DFT results

compound & space group & case & functional & result \\
\hline
intermetallic Y$_3$Pd$_7$Au$_2$ & P4/mmm, tetragonal & spin-orbit: if heavy & the bands' velocities (r²SCAN, with PBEsol's spin-orbit correction) & Drude plasma frequency calculated with r2SCAN 3.46 eV \\
titanium beryllium boride (Ti$_3$BeB$_5$) & Imma, orthorhombic & - & DFT (r2SCAN) & Drude plasma frequency calculated with r2SCAN 3.33 eV; r2SCAN resistivity of a square wire of width 8 nm at 300 K 28.3 μΩ·cm; phonon contribution to the electrical resistivity at 77 K (Ziman formula) 0.72 μΩ·cm; Drude momentum relaxation time at T = 300 K calculated with r²SCAN 26.6 fs; r2SCAN relative temperature coefficient of the electron-phonon resistivity, d(ln ρ)/dT, at 300 K 0.495 % per K; maximum-to-minimum directional resistivity ratio from the r²SCAN functional 1.52 \\
intermetallic Li$_2$PdAg$_2$ & I4/mmm, tetragonal & - & DFT (r2SCAN) & Drude plasma frequency calculated with r2SCAN 7.37 eV; r2SCAN resistivity of a square wire of width 8 nm at 300 K 13.6 μΩ·cm; phonon-limited resistivity at 77 K from the Ziman formula (r2SCAN) 0.91 μΩ·cm; Drude transport lifetime τ$_{tr}$ at T = 300 K 18.5 fs; r2SCAN relative temperature coefficient of the electron-phonon resistivity, d(ln ρ)/dT, at 300 K 0.366 % per K; maximum-to-minimum directional resistivity ratio from the r²SCAN functional 1.12 \\
B$_2$CTh & Pmma, orthorhombic & spin-orbit: if heavy & the bands' velocities (r²SCAN, with PBEsol's spin-orbit correction) & Drude plasma frequency calculated with r2SCAN 3.71 eV \\
niobium vanadium carbide (Nb$_2$VC$_2$) & C2/m, monoclinic & - & DFT (r2SCAN) & Drude plasma frequency calculated with r2SCAN 3.84 eV; r2SCAN resistivity of a square wire of width 8 nm at 300 K 37.9 μΩ·cm; phonon-limited resistivity at 77 K from the Ziman formula (r2SCAN) 2.40 μΩ·cm; Drude momentum relaxation time at T = 300 K calculated with r²SCAN 12.6 fs; r2SCAN relative temperature coefficient of the electron-phonon resistivity, d(ln ρ)/dT, at 300 K 0.435 % per K; maximum-to-minimum directional resistivity ratio from the r²SCAN functional 1.54 \\
ScHf7Os8 & Pm-3m & spin-orbit: if heavy & the bands' velocities (r²SCAN, with PBEsol's spin-orbit correction) & Drude plasma frequency calculated with r2SCAN 4.20 eV \\
Lu$_3$Se$_2$Si & P-3m1, trigonal & spin-orbit: if heavy & the bands' velocities (r²SCAN, with PBEsol's spin-orbit correction) & Drude plasma frequency calculated with r2SCAN 4.38 eV \\
Lu$_4$Sb$_3$Se & Cmmm, orthorhombic & spin-orbit: if heavy & the bands' velocities (r²SCAN, with PBEsol's spin-orbit correction) & Drude plasma frequency calculated with r2SCAN 3.80 eV \\
intermetallic Zr$_5$ReOs$_4$ & P4/m, tetragonal & - & DFT (r2SCAN) & Drude plasma frequency calculated with r2SCAN 5.19 eV; r2SCAN resistivity of a square wire of width 8 nm at 300 K 17.6 μΩ·cm; phonon contribution to the electrical resistivity at 77 K (Ziman formula) 0.53 μΩ·cm; Drude momentum relaxation time at T = 300 K calculated with r²SCAN 50.9 fs; r2SCAN relative temperature coefficient of the electron-phonon resistivity, d(ln ρ)/dT, at 300 K 0.365 % per K; maximum-to-minimum directional resistivity ratio from the r²SCAN functional 1.05 \\
intermetallic Ba$_{12}$PdAu$_6$ & R-3, rhombohedral & - & DFT (r2SCAN) & Drude plasma frequency calculated with r2SCAN 1.54 eV; r2SCAN resistivity of a square wire of width 8 nm at 300 K 198.7 μΩ·cm; phonon-limited resistivity at 77 K from the Ziman formula (r2SCAN) 44.32 μΩ·cm; Drude transport lifetime τ$_{tr}$ at T = 300 K 11.1 fs; r2SCAN relative temperature coefficient of the electron-phonon resistivity, d(ln ρ)/dT, at 300 K 0.337 % per K; maximum-to-minimum directional resistivity ratio from the r²SCAN functional 1.39 \\
Hf2GaC & P63/mmc & spin-orbit: if heavy & the bands' velocities (r²SCAN, with PBEsol's spin-orbit correction) & Drude plasma frequency calculated with r2SCAN 4.18 eV \\
platinum mercury antimonide (Pt$_2$HgSb) & Pbcm, orthorhombic & - & DFT (r2SCAN) & Drude plasma frequency calculated with r2SCAN 4.74 eV; r2SCAN resistivity of a square wire of width 8 nm at 300 K 34.0 μΩ·cm; phonon contribution to the electrical resistivity at 77 K (Ziman formula) 3.54 μΩ·cm; Drude momentum relaxation time at T = 300 K calculated with r²SCAN 12.8 fs; r2SCAN relative temperature coefficient of the electron-phonon resistivity, d(ln ρ)/dT, at 300 K 0.345 % per K; maximum-to-minimum directional resistivity ratio from the r²SCAN functional 1.51 \\
hafnium carbide (Hf$_4$C$_3$) & C2/m, monoclinic & spin-orbit: if heavy & the bands' velocities (r²SCAN, with PBEsol's spin-orbit correction) & Drude plasma frequency calculated with r2SCAN 3.87 eV \\
sodium calcium nitride (Na$_5$Ca$_2$N) & P-3m1, trigonal & - & DFT (r2SCAN) & Drude plasma frequency calculated with r2SCAN 4.56 eV; r2SCAN resistivity of a square wire of width 8 nm at 300 K 14.1 μΩ·cm; phonon-limited resistivity at 77 K from the Ziman formula (r2SCAN) 0.94 μΩ·cm; Drude momentum relaxation time at T = 300 K calculated with r²SCAN 45.0 fs; r2SCAN relative temperature coefficient of the electron-phonon resistivity, d(ln ρ)/dT, at 300 K 0.358 % per K; maximum-to-minimum directional resistivity ratio from the r²SCAN functional 32.71 \\
intermetallic ScHf$_2$ZrOs$_4$ & I4/mmm, tetragonal & spin-orbit: if heavy & the bands' velocities (r²SCAN, with PBEsol's spin-orbit correction) & Drude plasma frequency calculated with r2SCAN 4.92 eV \\
HfZr2O & Pnna & - & DFT (r2SCAN) & Drude plasma frequency calculated with r2SCAN 2.88 eV; r2SCAN resistivity of a square wire of width 8 nm at 300 K 26.0 μΩ·cm; phonon-limited resistivity at 77 K from the Ziman formula (r2SCAN) 7.00 μΩ·cm; Drude momentum relaxation time at T = 300 K calculated with r²SCAN 12.5 fs; r2SCAN relative temperature coefficient of the electron-phonon resistivity, d(ln ρ)/dT, at 300 K 0.370 % per K; maximum-to-minimum directional resistivity ratio from the r²SCAN functional 7.86 \\